Computed values

DD-PBE0 on HSE06 geometries run on 4H-SiC (space group P63mc), interstitial H, 4H polytype, charge 0, spin 1/2, about C3v symmetry, nucleus: C with 4 Si at 1.88 to 1.89 Å, 2.31 Å from the atom with the most spin, mean of 3 alike (remark: this charge is never the stable one) finished: ¹³C isotropic hyperfine parameter a_iso = 16.8 MHz, anisotropic ¹³C HFC A_aniso (A∥ = A_iso + 2A_aniso) = 4.11 MHz, Voronoi spin population of the atom = 0.037 electrons